[r²SCAN] Zr3FeCo8 in R3m: magnetisation = 0.92 T, spin polarisation at Fermi level = -22 %
[r2SCAN+U] CeCu3Cr4O12 in Im-3: magnetisation = 0.060 T, spin polarisation at Fermi level = 81 %
[r²SCAN] Mn3Fe2Si3 in P63/mcm: magnetisation = 1.54 T, spin polarisation at Fermi level = -21 %
[r2SCAN+U] CeBr3 (cerium tribromide) in P63/m: magnetisation = 0.093 T
[r²SCAN] Y2Ti2Si2C in I4/mmm: magnetisation = 0.17 T, spin polarisation at Fermi level = 37 %
[r²SCAN] Ta2CuZn3 in P63/mmc: magnetisation = 0.068 T, spin polarisation at Fermi level = -41 %
[r2SCAN+U] LiTl2MnF6 in I4/mmm: magnetisation = 0.33 T
[r2SCAN+rVV10] VS3 in P21/m: magnetisation = 0.019 T, spin polarisation at Fermi level = 6 %
[r2SCAN+rVV10] Ba6GeO2 in C2/m: magnetisation = 0.001 T, spin polarisation at Fermi level = 69 %
[r2SCAN+rVV10] Fr2NpS3 in C2/c: magnetisation = 0.16 T
[r2SCAN+rVV10] TlCeMgS3 in Pnma: magnetisation = 0.079 T
[r²SCAN] Ba2LaHfO6 in C2/m: magnetisation = 0.070 T, spin polarisation at Fermi level = -100 %
[r²SCAN] Ba2EuO3Br in P4/nmm: magnetisation = 0.46 T
[r²SCAN] Ni5Pt in C2/m: magnetisation = 0.69 T, spin polarisation at Fermi level = -67 %
[r²SCAN] Tl2Cu2NpS4 in C2/m: magnetisation = 0.17 T
[r2SCAN+U] Na2BaPuCl8 in P2/m: magnetisation = 0.13 T